Calculated properties

Crystal, Symmetry, Case, Method, Result, expt.
K2NiI6, P4/mnc, "gap: HSE06, wavelength: 589, thickness: 500", "an independent-particle absorption spectrum (r²SCAN+rVV10, shifted to HSE06's gap)", theoretical height of the onset of absorption above the band gap 0.28 eV; spread of the onset of absorption between polarisations 0.29 eV; absorption coefficient at 589 nm 26.16 per μm; limiting solar efficiency of a film 500 nm thick 11.3 %; refractive index at 589 nm 0.59; birefringence at 589 nm 0.446, -
SrCa2H4Te, #123, "gap: HSE06, wavelength: 589, thickness: 500", "an independent-particle absorption spectrum (r²SCAN, shifted to HSE06's gap)", theoretical height of the onset of absorption above the band gap 1.60 eV; spread of the onset of absorption between polarisations 0.51 eV; absorption coefficient at 589 nm 0.00 per μm; limiting solar efficiency of a film 500 nm thick 3.3 %; refractive index at 589 nm 2.36; birefringence at 589 nm 0.003, -
Al3RhO6, R-3, "gap: HSE06, wavelength: 589, thickness: 500", "an independent-particle absorption spectrum (r²SCAN+rVV10, shifted to HSE06's gap)", theoretical height of the onset of absorption above the band gap 0.02 eV; spread of the onset of absorption between polarisations 0.04 eV; absorption coefficient at 589 nm 0.00 per μm; limiting solar efficiency of a film 500 nm thick 0.0 %; refractive index at 589 nm 2.03; birefringence at 589 nm 0.004, -
Rb3Cu2Ti2Cl13, #25, "gap: HSE06, wavelength: 589, thickness: 500", "an independent-particle absorption spectrum (r²SCAN+rVV10, shifted to HSE06's gap)", theoretical height of the onset of absorption above the band gap 0.18 eV; spread of the onset of absorption between polarisations 0.27 eV; absorption coefficient at 589 nm 16.21 per μm; limiting solar efficiency of a film 500 nm thick 30.2 %; refractive index at 589 nm 2.13; birefringence at 589 nm 0.091, -
BaAlH5, #33, "gap: G0W0, wavelength: 589, thickness: 500", "an independent-particle absorption spectrum (r²SCAN, shifted to G0W0's gap)", theoretical height of the onset of absorption above the band gap 0.19 eV; refractive index at 589 nm 1.98; birefringence at 589 nm 0.009, -
Cs3TlMo2O8, #164, "gap: HSE06, wavelength: 589, thickness: 500", "an independent-particle absorption spectrum (r²SCAN, shifted to HSE06's gap)", theoretical height of the onset of absorption above the band gap 0.08 eV; spread of the onset of absorption between polarisations 0.02 eV; absorption coefficient at 589 nm 0.00 per μm; limiting solar efficiency of a film 500 nm thick 0.0 %; refractive index at 589 nm 1.86; birefringence at 589 nm 0.025, -
CdIn2S4, Fd-3m, "gap: G0W0, wavelength: 480, thickness: 500", "an independent-particle absorption spectrum (r²SCAN+rVV10, shifted to G0W0's gap)", theoretical height of the onset of absorption above the band gap 0.36 eV; refractive index at 480 nm 2.70; birefringence at 480 nm 0.000, refractive index = 2.55
Ca5Mn4O10, #5, "gap: HSE06, wavelength: 589, thickness: 500", "an independent-particle absorption spectrum (r²SCAN+U, shifted to HSE06's gap)", theoretical height of the onset of absorption above the band gap 0.03 eV; spread of the onset of absorption between polarisations 0.04 eV; absorption coefficient at 589 nm 0.00 per μm; limiting solar efficiency of a film 500 nm thick 7.9 %; refractive index at 589 nm 2.06; birefringence at 589 nm 0.178, -
CdSeO3 (cadmium selenite), #62, "gap: HSE06, wavelength: 589, thickness: 500", "an independent-particle absorption spectrum (r²SCAN, shifted to HSE06's gap)", theoretical height of the onset of absorption above the band gap 0.53 eV; spread of the onset of absorption between polarisations 0.09 eV; absorption coefficient at 589 nm 0.00 per μm; limiting solar efficiency of a film 500 nm thick 0.0 %; refractive index at 589 nm 2.01; birefringence at 589 nm 0.136, -
chalcopyrite In0.5Ga0.5P, -, "gap: HSE06, wavelength: 589, thickness: 500", "an independent-particle absorption spectrum (r²SCAN+rVV10, shifted to HSE06's gap)", theoretical height of the onset of absorption above the band gap 0.05 eV; refractive index at 589 nm 3.44; birefringence at 589 nm 0.034, -
Ca2CoH5, #107, "gap: HSE06, wavelength: 589, thickness: 500", "an independent-particle absorption spectrum (r²SCAN, shifted to HSE06's gap)", theoretical height of the onset of absorption above the band gap 0.23 eV; spread of the onset of absorption between polarisations 0.06 eV; absorption coefficient at 589 nm 21.61 per μm; limiting solar efficiency of a film 500 nm thick 26.0 %; refractive index at 589 nm 2.62; birefringence at 589 nm 0.471, -
KLaO2, #166, "gap: HSE06, wavelength: 589, thickness: 500", "an independent-particle absorption spectrum (r²SCAN, shifted to HSE06's gap)", theoretical height of the onset of absorption above the band gap 0.02 eV; spread of the onset of absorption between polarisations 0.24 eV; absorption coefficient at 589 nm 0.00 per μm; limiting solar efficiency of a film 500 nm thick 0.0 %; refractive index at 589 nm 1.87; birefringence at 589 nm 0.100, -
orthorhombic calcium hafnate, -, "gap: HSE06, wavelength: 589, thickness: 500", "an independent-particle absorption spectrum (r²SCAN+rVV10, shifted to HSE06's gap)", theoretical height of the onset of absorption above the band gap 0.14 eV; spread of the onset of absorption between polarisations 0.13 eV; absorption coefficient at 589 nm 0.00 per μm; limiting solar efficiency of a film 500 nm thick 0.0 %; refractive index at 589 nm 1.99; birefringence at 589 nm 0.017, -
CuPt-ordered Ga2AsP, R3m, "gap: HSE06, wavelength: 589, thickness: 500", "an independent-particle absorption spectrum (r²SCAN+rVV10, shifted to HSE06's gap)", theoretical height of the onset of absorption above the band gap 0.25 eV; refractive index at 589 nm 3.52; birefringence at 589 nm 0.011, -
chalcopyrite BeSiAs2, -, "gap: HSE06, wavelength: 589, thickness: 500", "an independent-particle absorption spectrum (r²SCAN+rVV10, shifted to HSE06's gap)", theoretical height of the onset of absorption above the band gap 1.26 eV; spread of the onset of absorption between polarisations 0.04 eV; absorption coefficient at 589 nm 0.00 per μm; limiting solar efficiency of a film 500 nm thick 3.2 %; refractive index at 589 nm 3.34; birefringence at 589 nm 0.002, -
Ag2PdCl5, P-1, "gap: HSE06, wavelength: 589, thickness: 500", "an independent-particle absorption spectrum (r²SCAN, shifted to HSE06's gap)", theoretical height of the onset of absorption above the band gap 0.06 eV; spread of the onset of absorption between polarisations 0.46 eV; absorption coefficient at 589 nm 29.04 per μm; limiting solar efficiency of a film 500 nm thick 20.1 %; birefringence at 589 nm 1.730, -
Y2ScH3Te3, #189, "gap: G0W0, wavelength: 480, thickness: 500", "an independent-particle absorption spectrum (r²SCAN+rVV10, shifted to G0W0's gap)", theoretical height of the onset of absorption above the band gap 0.04 eV; refractive index at 480 nm 3.75; birefringence at 480 nm 0.375, -
CaIn2S4, P-3m1, "gap: HSE06, wavelength: 589, thickness: 500", "an independent-particle absorption spectrum (r²SCAN+rVV10, shifted to HSE06's gap)", theoretical height of the onset of absorption above the band gap 0.78 eV; refractive index at 589 nm 2.42; birefringence at 589 nm 0.200, -
Cu3PSeS3, #31, "gap: HSE06, wavelength: 589, thickness: 500", "an independent-particle absorption spectrum (r²SCAN+rVV10, shifted to HSE06's gap)", theoretical height of the onset of absorption above the band gap 0.21 eV; refractive index at 589 nm 3.37; birefringence at 589 nm 0.082, -